DFT results

1. Nb$_3$Ir$_4$Zn (110) surface (space group P4/mmm), t$_{film}$ = 8.1 Å: DFT-r2SCAN specific surface energy 2.68 J/m²
2. La$_3$ZnIn$_2$ (101) surface (space group P4/mmm), t$_{film}$ = 10.8 Å: MS-B86bl (remark: doubtful: it includes the strain energy of another functional's geometry) specific surface energy 0.97 J/m²
3. HfNb$_2$Sn (010) surface (space group P2$_1$/m), t$_{film}$ = 3.6 Å: DFT-PBEsol specific surface energy 2.09 J/m²
4. CaAlSiN3 (space group P21), (100) surface, 14.7 Å film: PET-OMAD-S (machine-learned potential) specific surface energy 1.51 J/m²
5. Ta4VMn5 (space group P4/mmm), (101) surface, 11.7 Å film: PET-OMat-S (machine-learned potential) specific surface energy 3.15 J/m²
6. ordered In$_{0.5}$Ga$_{0.5}$Sb (110) surface (space group Pmc2$_1$), t$_{film}$ = 11.6 Å: DFT (LDA) (remark: doubtful: it includes the strain energy of another functional's geometry) specific surface energy 0.50 J/m²
7. TiPtPdAu (space group I-4m2), (100) surface, 5.9 Å film: DFT-HSE06 (remark: doubtful: it includes the strain energy of another functional's geometry) specific surface energy 2.04 J/m²
8. PdNiAu$_6$ (100) surface (space group I4/mmm), t$_{film}$ = 4.0 Å: DFT-PBEsol specific surface energy 1.43 J/m²
9. BaZnGe3 (space group I4mm), (100) surface, 4.7 Å film: PET-OMat-S (machine-learned potential) specific surface energy 0.44 J/m²
10. TaCu$_2$Zn$_3$ (110) surface (space group P4/mmm), t$_{film}$ = 4.0 Å: DFT-HSE06 (remark: doubtful: it includes the strain energy of another functional's geometry) specific surface energy 1.50 J/m²
11. Ru2Co2CuAl5 (space group P4/mmm), (110) surface, 8.4 Å film: DFT-r2SCAN specific surface energy 2.12 J/m²
12. Sc$_3$Au$_2$Cu (101) surface (space group P4/mmm), t$_{film}$ = 12.6 Å: r2SCAN+SOC (remark: doubtful: it includes the strain energy of another functional's geometry) specific surface energy 1.56 J/m²
13. MgIrRhAl (110) surface (space group F-43m), t$_{film}$ = 6.4 Å: r2SCAN+SOC (remark: doubtful: it includes the strain energy of another functional's geometry) specific surface energy 2.15 J/m²
14. Hf$_4$InC$_2$As (11-20) surface (space group P-6m2), t$_{film}$ = 6.7 Å: DFT-HSE06 (remark: doubtful: it includes the strain energy of another functional's geometry) specific surface energy 2.23 J/m²
15. InMnGaF$_6$ (11-20) surface (space group P312), t$_{film}$ = 8.1 Å: DFT-r2SCAN specific surface energy 0.41 J/m²
16. InBiS$_2$ (010) surface (space group C2/m), t$_{film}$ = 3.7 Å: DFT-r2SCAN specific surface energy 0.29 J/m²
17. BaIrAlO$_6$ (11-20) surface (space group P312), t$_{film}$ = 10.1 Å: DFT-r2SCAN specific surface energy 0.73 J/m²
18. Co$_4$Pd$_3$ (100) surface (space group Immm), t$_{film}$ = 6.5 Å: MEAM (force field) specific surface energy 1.98 J/m²
19. MgZn$_2$SSe$_2$ (100) surface (space group Imm2), t$_{film}$ = 9.9 Å: DFT-r2SCAN specific surface energy 0.47 J/m²
20. Ti$_7$Rh (100) surface (space group Immm), t$_{film}$ = 7.7 Å: DFT-r2SCAN specific surface energy 2.10 J/m²
21. AgCu$_9$ (101) surface (space group P4/mmm), t$_{film}$ = 5.1 Å: DFT-PBEsol specific surface energy 1.76 J/m²
22. ScZr2Rh4Zn (space group R-3m), (11-20) surface, 6.7 Å film: DFT-PBEsol specific surface energy 1.84 J/m²
23. CaVGe3 (space group P63/mmc), (10-10) surface, 15.9 Å film: DFT (LDA) (remark: doubtful: it includes the strain energy of another functional's geometry) specific surface energy 1.16 J/m²
24. scheelite-type ErVO$_4$ (001) surface, t$_{film}$ = 11.0 Å: DFT-PBEsol (remark: doubtful: the run may have ended in a false, metastable or unconverged electronic or spin state) specific surface energy 0.71 J/m²
25. Ag2SiSe3 (space group P21/c), (010) surface, 6.9 Å film: DFT-r2SCAN specific surface energy 0.26 J/m²
26. TaNi4Ga (space group C2/m), (100) surface, 8.5 Å film: r2SCAN+rVV10 (remark: doubtful: it includes the strain energy of another functional's geometry) specific surface energy 2.28 J/m²
27. TaPt (001) surface (space group Pmma), t$_{film}$ = 9.9 Å: DFT-PBEsol specific surface energy 2.63 J/m²
28. Sr$_2$Bi$_2$O$_2$Te$_3$ (010) surface (space group C2/m), t$_{film}$ = 8.5 Å: HISS+SOC (remark: doubtful: it includes the strain energy of another functional's geometry) specific surface energy 0.40 J/m²
29. CrB$_4$ (001) surface (space group Pnnm), t$_{film}$ = 5.7 Å: MACE-MPA-0 (machine-learned potential) specific surface energy 2.66 J/m²
30. La$_8$CuSn$_2$ (010) surface (space group P-1), t$_{film}$ = 6.4 Å: DFT-HSE06 (remark: doubtful: it includes the strain energy of another functional's geometry) specific surface energy 0.82 J/m²
31. K$_3$LaF$_6$ (010) surface (space group C2/m), t$_{film}$ = 10.0 Å: r2SCAN+SOC (remark: doubtful: it includes the strain energy of another functional's geometry) specific surface energy 0.28 J/m²
32. MgHf2In3 (space group P4/mmm), (110) surface, 8.8 Å film: DFT (LDA) (remark: doubtful: it includes the strain energy of another functional's geometry) specific surface energy 1.29 J/m²